formula & symmetry & functional & remark & energy of formation [eV per atom] & experiment \\
\hline
AlB₃P₂Sb₂ & No. 35 & r2SCAN-L & - & 0.14 & - \\
FeNbTa & No. 74 & vdW-DF-cx & - & 0.00 & - \\
IrTi & No. 65 & optB88-vdW & - & -0.92 & - \\
ordered Cd₀.₅Zn₀.₅Te & No. 115 & r²SCAN & - & -0.55 & - \\
CoTa₄Si & No. 97 & LDA & - & -0.46 & - \\
Al₆PAs₅ & No. 21 & r2SCAN+D3(BJ)-ATM & - & -0.63 & - \\
MgMn2O3 & C2/m & WC & doubtful: it includes the strain energy of another functional's geometry & -1.93 & - \\
Sr3GeO & Imma & r2SCAN+D3(BJ) & - & -1.65 & - \\
NbAg₃Se₄ & No. 215 & PBEsol & - & -0.38 & - \\
PdMnTiHf & No. 99 & r2SCAN+rVV10 & doubtful: it includes the strain energy of another functional's geometry & -0.40 & - \\
ordered BaSn₀.₇₅Ge₀.₂₅O₃ & No. 1 & PBEsol & - & -2.19 & - \\
In4Ga2AlAsSb6 & Cm & PBEsol & - & -0.10 & - \\
Ti2CoAl3 & R-3m & LDA & doubtful: it includes the strain energy of another functional's geometry & -0.44 & - \\
Al₈RhTi₂ & No. 123 & r²SCAN & - & -0.53 & - \\
La₂SrSe₄ & No. 227 & LDA & doubtful: it includes the strain energy of another functional's geometry & -1.88 & - \\
AuLaS₂ & No. 11 & PET-OMat-S (machine-learned potential) & - & -1.38 & - \\
ordered Sr₁.₅Ca₀.₅Rh₃Mg & No. 160 & PBEsol & - & -0.26 & - \\
MgSe₂ & No. 12 & HSE06 & doubtful: it includes the strain energy of another functional's geometry & -0.84 & - \\
SnCdLi₂Te₃Se & No. 8 & r2SCAN+rVV10+SOC & doubtful: it includes the strain energy of another functional's geometry & -0.70 & - \\
LiNbO3-type TiMgO₃ & No. 161 & rSCAN & - & -3.27 & TiMgO3 (geikielite, rhombohedral, R-3): formation enthalpy -1573 kJ/mol, or -3.2601 eV/atom (298 K) \\
Al₃AgTi₂ & No. 156 & LDA & doubtful: it includes the strain energy of another functional's geometry & -0.10 & - \\
BiCd₂ScO₆ & No. 146 & SevenNet-0 (machine-learned potential) & - & -1.63 & - \\
HfLi₂Ca₂Se₅ & No. 12 & r2SCAN+D3(BJ) & - & -1.81 & - \\
Lu₂SiSe & No. 166 & r2SCAN-L & - & -1.32 & - \\